DFT results

Compound  Space group  Case  Theory  Remark  Result
β-Si3N4  P63/m  interstitial Rh, in its lowest form at each charge  r²SCAN  not checked against measurements  acceptor level (0/−) above E_v 3.08 eV; pressure derivative of the (0/-1) level position above the valence-band maximum -2 meV/GPa; ∂(E_CBM − ε(0/-1))/∂P 17 meV/GPa
interstitial platinum within the layer of free-standing single-layer 1T-PtS2  -  -  r²SCAN+rVV10  the same atoms are lower as another defect; such values missed their lab check  donor level (+/0) above E_v 0.42 eV; donor level (+/0) below E_c 1.65 eV; defect level ε(+1/0) with respect to the vacuum level -6.26 eV; acceptor level (0/−) above E_v 1.77 eV; acceptor level (0/−) below E_c 0.29 eV; defect level ε(0/-1) with respect to the vacuum level -4.91 eV
monoclinic hafnia  #14  ruthenium-on-hafnium substitution (Ru_Hf), N↑ − N↓ equivalent to 3 μB at q = +1 and 2 μB at q = 0  HISS  this method missed its lab check  donor level (+/0) above E_v 2.02 eV; donor level (+/0) below E_c 4.55 eV
bixbyite In2O3  Ia-3  Al on In's site, on the In site with 6 O neighbours at a mean 2.19 Å, net spin 1 μB at charge +1 and 0 μB at charge 0, in a metastable form at charge 0  HSE  -  donor level (+/0) above E_v 0.60 eV; donor level (+/0) below E_c 2.01 eV
Zr-site Mo in free-standing 1T-ZrS2 single layer  -  -  rev-vdW-DF2  such values missed their lab check  double donor level (2+/+) above E_v -0.03 eV; double donor level (2+/+) below E_c 1.17 eV; defect level ε(+2/+1) with respect to the vacuum level -6.63 eV; donor level (+/0) above E_v 0.31 eV; donor level (+/0) below E_c 0.82 eV; defect level ε(+1/0) with respect to the vacuum level -6.28 eV
cubic zinc telluride  -  zirconium-on-zinc substitution (Zr_Zn)  DD-RSH-CAM  spin-orbit coupling matters here, and is left out; less sure for a partly filled d or f shell  double donor level (2+/+) above E_v 0.79 eV; double donor level (2+/+) below E_c 2.01 eV; donor level (+/0) above E_v 1.45 eV; donor level (+/0) below E_c 1.35 eV; acceptor level (0/−) above E_v 2.24 eV; acceptor level (0/−) below E_c 0.57 eV
disilicon dinitride oxide  #36  hydrogen interstitial (H_i), N↑ − N↓ equivalent to 0 μB at q = +1 and 1 μB at q = 0  r²SCAN  one charge is never the lowest (negative U); this method missed its lab check  donor level (+/0) above E_v 3.60 eV; donor level (+/0) below E_c 2.03 eV
Ni interstitial inside the layer of free-standing monolayer 2H-MoSe2  -  -  dielectric-dependent range-separated hybrid r²SCAN  the same atoms are lower as another defect; a charge is only barely stable; such values missed their lab check  donor level (+/0) above E_v 0.04 eV; donor level (+/0) below E_c 2.39 eV; defect level ε(+1/0) with respect to the vacuum level -5.94 eV
t-zirconium dioxide  -  molybdenum interstitial (Mo_i)  HSE  a lower state may be missing; less sure for a partly filled d or f shell; a charge may not be stable; the host's gap may be too narrow; this method missed its lab check  transition level (4+/3+) above E_v 2.57 eV; transition level (4+/3+) below E_c 3.17 eV; triple donor level (3+/2+) above E_v 2.71 eV; triple donor level (3+/2+) below E_c 3.03 eV
copper interstitial in amorphous Si2N2O  -  mean of per-cell minimum-energy sites  r²SCAN  not checked against measurements; a learned potential made the glass; the guest binds to a flaw of the glass in some cells; inside a band  double donor level (2+/+) above E_v -0.64 eV
monoclinic arsenic selenide  #14  aluminum interstitial (Al_i)  r²SCAN+rVV10 with HSE06 band edges  a lower state may be missing  transition level (3+/+) above E_v 0.70 eV; transition level (3+/+) below E_c 1.29 eV
H-for-S substitution in a freestanding 2H-phase WS2 monolayer  -  -  r²SCAN+rVV10  such values missed their lab check  donor level (+/0) above E_v 0.55 eV; donor level (+/0) below E_c 1.42 eV; defect level ε(+1/0) with respect to the vacuum level -5.40 eV; acceptor level (0/−) above E_v 1.66 eV; acceptor level (0/−) below E_c 0.32 eV; defect level ε(0/-1) with respect to the vacuum level -4.29 eV
interstitial O in non-crystalline In-Zn oxide of metal ratio In:Zn = 1:1  -  at a site where it rests at charge 0 as a peroxide ion, with O bonded to Zn at 2.04 Å, In at 2.21 Å, Zn at 2.27 Å, and O bonded to Zn at 2.07 Å, In at 2.17 Å, Zn at 2.28 Å  r²SCAN  a learned potential made the glass; not checked against measurements, and a related check on crystals missed; one site in one model; in a larger cell the conduction band may take its electrons  transition level (0/2−) above E_v 0.51 eV
an adatom of O on free-standing monolayer GaS  -  -  dielectric-dependent range-separated hybrid r²SCAN  the same atoms are lower as another defect; such values missed their lab check  acceptor level (0/−) above E_v 3.97 eV; acceptor level (0/−) below E_c 0.32 eV; defect level ε(0/-1) with respect to the vacuum level -3.36 eV
3C-silicon carbide  -  tantalum-on-carbon substitution (Ta_C)  G0W0 from r²SCAN + r²SCAN relaxation energies  spin-orbit coupling matters here, and is left out; less sure for a partly filled d or f shell; a charge may not be stable; not converged with the cell's size; not checked against measurements  double donor level (2+/+) above E_v 0.94 eV
diamond cubic Si  Fd-3m  B on Si's site next to N on Si's site, in its lowest form at each charge  HSE  -  acceptor level (0/−) above E_v 0.96 eV; pressure derivative of the (0/-1) level position above the valence-band maximum -11 meV/GPa; ∂(E_CBM − ε(0/-1))/∂P -6 meV/GPa